{"compound": "Cd₆MgSeTe₆", "space_group": "No. 160", "method": "GGA-PBEsol", "conduction-band effective mass [m_e]": 0.07}
{"compound": "Sn₂TiMg₅", "space_group": "No. 21", "method": "SOGGA", "volume per atom [A^3/atom]": 20.7}
{"compound": "SnHgCu₂S₄", "space_group": "No. 121", "system": "-2.4% uniaxial strain parallel to [100]", "method": "GGA-PBEsol", "volume per atom [A^3/atom]": 20.7}
{"compound": "Ge₄SSe₂Te", "space_group": "No. 12", "method": "HISS", "remark": "doubtful", "conduction-band effective mass [m_e]": 0.12}
{"compound": "B₂AsP", "space_group": "No. 156", "system": "(2+2) SL", "method": "GFN1-xTB (tight binding)", "volume per atom [A^3/atom]": 12.5}
{"compound": "SnLa₂MgO₆", "space_group": "No. 148", "method": "optPBE-vdW", "calculated min. direct gap [eV]": 4.056}
{"compound": "Sc₂PN", "space_group": "No. 123", "system": "at a pressure of 4.5 GPa", "method": "HSE", "lowest zone-centre optic mode frequency (negative when imaginary) [cm⁻¹]": -184.9}
{"compound": "BiBa₂K₂Sb", "space_group": "No. 115", "system": "(1+1) SL", "method": "r²SCAN+D4", "conduction-band effective mass [m_e]": 0.24}
{"compound": "Al₂InScN₄", "space_group": "No. 166", "system": "at a pressure of 10 GPa", "method": "HSE", "calculated min. direct gap [eV]": 3.634}
{"compound": "Ag2LiSbTe4", "space_group": "I-42m", "method": "PET-OMAD-S (machine-learned potential)", "enthalpy of formation [eV per atom]": -0.12}
{"compound": "ZrV3C4", "space_group": "Pm-3m", "system": "on the lattice of TaV3C4", "method": "WC", "electronic density of states near the Fermi level (within about 0.2 eV) [states/eV per atom]": 0.517}
{"compound": "Rb2PdF3Cl", "space_group": "Amm2", "method": "HSE", "calculated min. direct gap [eV]": 3.676}
{"compound": "CuLiAuPSe₄", "space_group": "No. 82", "system": "+1% uniaxial strain parallel to [001]", "method": "SCAN0", "calculated min. direct gap [eV]": 2.416, "strain-induced change in total energy [meV atom⁻¹]": 0.156, "uniaxial stress (tension positive) [GPa]": 0.339}
{"compound": "Lu₂MgSiO₆", "space_group": "No. 148", "method": "BEEF-vdW", "conduction-band effective mass [m_e]": 0.40}
{"compound": "YZr5Al4", "space_group": "P4/mmm", "method": "r²SCAN+D3(BJ)-ATM", "volume per atom [A^3/atom]": 20.5}
{"compound": "ZnHgCdS₃", "space_group": "No. 25", "method": "GGA-PBEsol", "calculated energy band gap [eV]": 0.60}